formula	space group	system	method	remark	ΔE_sub [eV]
TaPd6Al	P4/mmm	Ag substituting for Pd (next to 4 Al and 8 Pd), 1 in 24	DFT-HSE06	doubtful: it includes the strain energy of another functional's geometry	1.18
GaAl2Sb3	P2	In substituting for Ga, 1 in 4	N12	doubtful: it includes the strain energy of another functional's geometry	0.26